Computed values

ZnO:Li,B (8.33 and 8.33 cat%, respectively), layered hexagonal structure with the layers fixed flat, zero stress, one Zn40Li4B4O48 special quasirandom structure (SQS) | r2SCAN meta-GGA (remark: the same calculation in HSE06 missed its lab check) | calculated bandgap (counting any defect levels): 1.4 eV
amorphous SiO2 with 4.1 OH per nm², band of the O-H stretch of hydrogen-bonded OH bonded to Si (the lower in wavenumber of 2 such; one mode per cell) at the reacting site before the step O-H* + SiMe3(NC4H8) → O-SiMe2(NC4H8)* + CH4, 1.5 nm² cell | DFT (PBEsol) (remark: not checked against measurements; one small patch, and a learned potential made the glass) | IR intensity per cell from the dynamic dipole normal to the surface: 21 km/mol
ordered Hf0.5Zr0.5O2 (space group Pc, no. 7), Sr–N complex (Sr_{Hf}–N_{O}), polar orthorhombic phase, Hf and Zr in alternate (001) planes, charge +2, spin 1/2, on the O site with 2 Hf and 1 Zr at a mean 2.11 Å, about C1 symmetry, nucleus: Sr with 7 O at 2.26 to 2.79 Å and 1 N at 2.53 Å, part of the defect, 2.53 Å from the atom with the most spin | r²SCAN on HSE06 geometries (remark: the isotropic part lacks core polarization) | ⁸⁷Sr Fermi contact constant a: 1.41 MHz | b(⁸⁷Sr) (hyperfine convention A∥ = a + 2b): -0.58 MHz
gas-phase abstraction reaction between Ir(Me-amd)(CO)2 and CH3 producing Ir(CH3NC(CH2)NCH3)(CO)2 plus CH4, Me-amd: N,N'-dimethylacetamidinate | r²SCAN-D4//ωB97X-D3(BJ) (remark: the same calculation in ωB97M-V missed its lab check on activation energies) | enthalpy of activation at 298 K (doublet pathway, from separated reactants): 21.8 kJ/mol
Ir(111) (clean), band of the C-H stretch of CH3 bonded to O (the 3rd highest in wavenumber of 3 such; one mode per cell) at the reacting site before the step OMe* + H* → MeOH (earlier: MeOH dissociates at a bond to H), cell area 1.0 nm² | r²SCAN+rVV10 (remark: not checked against measurements) | IR intensity per cell from the dynamic dipole normal to the surface: 0.8 km/mol
cubic BP, B-site Gd (Gd_{B}) | G₀W₀@r²SCAN + r²SCAN relaxation energies (remark: not converged with the cell's size; not checked against measurements; 4f levels left out) | (+1/0) defect level above the top of the valence band: 0.48 eV
clean β-Si3N4(0001) surface, surface N atom (bonded to 2 Si, and to Al of the adsorbate; 0.4 Å below the adsorbate-free surface's top heavy atom; one of 3 alike) beside reacted AlMe2(OiPr) (split into Al (on N), 2 × CH3 (on Si) and C3H7O (on Si)), surface coverage 0.67 nm⁻² | r²SCAN on r²SCAN+rVV10 geometries (remark: the surface is metastable, as it has a lower form; other products may be lower) | ground-state Bader charge of N: -2.29 e | Bader charge of N with the core hole (hole charge included): -1.71 e | CLS_max − CLS_min for N 1s over like atoms (initial state): 0.19 eV
3C-SiC, C-site Ca (Ca_{C}), q = +2, Ca relaxed off-site, no electron–phonon scattering, defect density 1e20 cm⁻³ | HSE06 (partly with r²SCAN force constants) + T-matrix and Boltzmann transport (remark: the same calculation in r2SCAN missed its lab check on dopants that give free carriers; the defect's scattering is probably a little low; from a small supercell, whose images affect the defect strongly) | average phonon-defect relaxation rate 1/τ at 2 THz, force-constant change only: 0.62 ns⁻¹ | average phonon-defect relaxation rate 1/τ at 3 THz, force-constant change only: 5.6 ns⁻¹ | average phonon-defect relaxation rate 1/τ at 4 THz, force-constant change only: 95 ns⁻¹ | average phonon-defect relaxation rate 1/τ at 6 THz, force-constant change only: 170 ns⁻¹ | average phonon-defect relaxation rate 1/τ at 8 THz, force-constant change only: 190 ns⁻¹ | average phonon-defect relaxation rate 1/τ at 12 THz, force-constant change only: 170 ns⁻¹
OH/H-terminated Si0.5Ge0.5(100) (OH on Si and H on Ge of each dimer, alternating sides along the row), adsorbed product of the step O-H* + TiCl4 → O-TiCl3* + HCl, surface coverage 0.82 nm⁻² | r²SCAN on r²SCAN+rVV10 geometries (remark: one random arrangement of the alloy; the product may have lower forms) | adsorption-induced vacuum level shift ΔE_vac (relative to the surface without adsorbate): 0.57 eV
CH3N(CH3)CH2CH2NCH2 adsorbed on Co/Si-terminated CoSi2(110) | rev-vdW-DF2 | smallest bond length between C of the adsorbate and Si of the surface: 1.93 Å | smallest bond length between N of the adsorbate and Si of the surface: 1.74 Å | longest carbon-nitrogen bond length in the adsorbate: 1.49 Å | intra-adsorbate C–C bond length: 1.52 Å
ZrSiO4 (space group I41/amd), P on Si's site next to Y on Zr's site, charge 0, C2v symmetry | PBEsol at r²SCAN's lattice | average P–O bond length over 4 bonds to the defect P: 1.547 Å
a-InGaZnO4 model prepared by cooling at 270 K/ps, O atom (bonded to 1 In, 1 Ga and 1 Zn; 3.95 Å from the defect) at an O vacancy (charge +2; the missing O was bonded to 1 In, 1 Ga and 1 Zn; nearest metals Zn at 1.9 Å, In at 2.2 Å, Zn at 2.5 Å, Ga at 3.1 Å and Zn at 3.4 Å) | LAK on r²SCAN geometries (remark: such values missed their lab check; a learned potential made the glass; includes a lasting rearrangement of the glass) | electric quadrupole coupling constant C_Q of the O-17 nucleus: 4.71 MHz
amorphous indium gallium zinc oxide with an atomic ratio of In:Ga:Zn = 5:1:6, Zn atom (bonded to 4 O at 1.94 to 2.07 Å), melt-quench model no. 7, without defects | LAK on r²SCAN geometries (remark: such values missed their lab check; a learned potential made the glass) | ⁶⁷Zn quadrupolar coupling constant C_Q: 27.6 MHz
fluorine-passivated α-Al2O3(0001) with 15.3 fluorine atoms per nm², ligand transfer F* + Zn(C2H5)2 → C2H5* + ZnF(C2H5), which hands C2H5 to a top Al atom (originally bonded to 3 O and 3 F), 1.37 nm² surface cell | RPBE//r²SCAN+rVV10 (remark: r2SCAN+rVV10 missed its lab check on barriers) | activation energy from the adsorbed state: 1.88 eV | ΔE_TS (relative to the separated reactants): 2.14 eV | reverse activation barrier relative to the adsorbed products: 0.58 eV | overall barrier including desorption (largest rise from any state to a later one): 2.20 eV
gaseous B(OiPr)3, name: triisopropoxyborane | G0W0@ωB97X-D3(BJ)//ωB97X-D3(BJ) | ionization energy of occupied level 1, counted from the highest, degenerate levels grouped: 10.3 eV | ionization energy of occupied level 2, counted from the highest, degenerate levels grouped: 11.3 eV | ionization energy of occupied level 3, counted from the highest, degenerate levels grouped: 11.7 eV | ionization energy of occupied level 4, counted from the highest, degenerate levels grouped: 11.7 eV | ionization energy of occupied level 5, counted from the highest, degenerate levels grouped: 12.7 eV | ionization energy of occupied level 6, counted from the highest, degenerate levels grouped: 12.8 eV
product complex of Zr(N(CH3)2)4 + HI → Zr(N(CH3)2)3I + HN(CH3)2 (gas-phase protolysis), singlet state | PBE0-D3(BJ)//ωB97X-D3(BJ) (remark: not checked against measurements) | enthalpy relative to the separated reactants at 298 K: -178.1 kJ/mol
diamond cubic Si (space group Fd-3m, no. 227), O–N complex (O_{i}–N_{i}), net spin moment: 0 μB for charge +1, 1 μB for charge 0 | HSE06 + one-dimensional multiphonon theory (remark: one charge is never the lowest (negative U); one vibration describes it poorly; from an extrapolated curve; other routes probably dominate; such values missed their lab check badly, and real capture can be far faster) | direct multiphonon electron capture cross-section at 300 K, charge state +1: 1.8e-16 cm² | direct multiphonon electron capture cross-section at 150 K, charge state +1: 4.3e-19 cm² | direct multiphonon electron capture cross-section at 450 K, charge state +1: 1.2e-15 cm² | C_n (300 K, direct multiphonon capture, defect charge q = +1 before capture): 3.7e-09 cm³/s | local Arrhenius activation energy of the electron-capture cross-section σ_n at about 300 K, trap charge +1 before capture: 0.15 eV
the reaction Al(N(CH3)2)Cl* → Al(N(CH3)2)* + Cl* on Al/Cu-terminated η2-CuAl(001) (axes b < c < a) | r²SCAN+rVV10//rev-vdW-DF2 (remark: the same calculation in rev-vdW-DF2 missed its lab check) | E_TS − E_IS, with the adsorbed reactant as initial state: 0.81 eV
antipolar Pbca phase of ZrO2 with 12.5% Ti substitution on the cation sublattice, epitaxial constraint: polar phase (111), biaxial strain -2%, orientation of lowest energy for this phase, 1 SQS, Zr28Ti4O64 | DFT-LDA (remark: not checked against measurements) | shortest pseudocubic lattice parameter: 4.913 Å | intermediate pseudocubic lattice parameter: 4.961 Å | maximum pseudocubic lattice parameter: 5.140 Å
bimolecular gas-phase exchange ScH2Cl + BH3 → ScH3 + BH2Cl | ωB97X-D3(BJ) | r(Sc–Cl) of the reacting bond in the first reactant: 2.29 Å | Mayer bond order of the reacting Sc-Cl bond in the first reactant: 1.01 | Hirshfeld stockholder charge of the first reactant's scandium atom: 0.72 e | d(B–H) of the reacting bond in the second reactant: 1.20 Å | Mayer bond order of the reacting B-H bond in the second reactant: 0.98 | q_Hirshfeld(B) in reactant 2: 0.18 e
the reaction Ti(CH3CH(CH3)O)4(g) → Ti(s) + 3 CH3C(CH3)O(g) + CH3CH2CH3(g) + H2O(g) | optB88-vdW//rev-vdW-DF2 (remark: this method missed its lab check, putting depositions too far uphill) | electronic energy of reaction: 5.97 eV | Δ_rG at 200 °C, p_i = 1 bar for every gas: 2.46 eV | Δ_rG at 300 °C, p_i = 1 bar for every gas: 1.79 eV | Δ_rG at 400 °C, p_i = 1 bar for every gas: 1.13 eV
RuAl (space group Pm-3m, no. 221), Ir dissolved, chemical-potential range limited by precipitation of the pure elements or by vacancies forming spontaneously, without other compounds as competing phases | RPBE on r²SCAN geometries (remark: the same calculation in r2SCAN missed its lab check; this route is in doubt) | activation energy for Al-vacancy-mediated diffusion at equilibrium under Ru-rich conditions, referenced to the most stable site: 6.60 eV | equilibrium E_a for Al-vacancy-assisted diffusion from the ground-state site, Al-rich: 10.41 eV
rhodium interstitial in amorphous GeSe, q = +1, mean over supercells | r2SCAN meta-GGA (remark: not checked against measurements; a learned potential made the glass; a saddle is unconfirmed) | migration energy barrier to a distance of 10 Å, referenced to the lowest site: 2.27 eV
threefold-coordinated Si with two O and one Si neighbours and an unpaired dangling bond, near the SiO2/Si(111) interface, 1.4 Å into the amorphous SiO2 from interface 1, total charge +1, reaction: Si-H + H in a bond of the channel → bare Si + H2 | r2SCAN meta-GGA (remark: one path at one site in one model; the same calculation in HSE06 missed its lab check) | E_TS − E_FS: 0.99 eV